DFT results

crystal, symmetry, theory, result
C9H12Cu2N8O3, P-1, r²SCAN+rVV10, C45 -3.0 GPa; C46 -0.9 GPa; C56 -0.3 GPa
Cr2MoO6V, #146, r²SCAN+U, C11 334 GPa; C12 158 GPa; C13 173 GPa; C33 313 GPa; C44 104 GPa; C14 -13.2 GPa